Calculated properties

MS2 gives Ga2BiSb [P-4m2] (remark: doubtful: it includes the strain energy of another functional's geometry) an E_mix (ref. GaSb and GaBi, both F-43m) of 9.215 meV per atom.
HSE06 predicts that Ga4Bi3Sb [P-43m] (remark: doubtful: it includes the strain energy of another functional's geometry) has an E_mix (ref. GaSb and GaBi, both F-43m) of 5.242 meV per atom.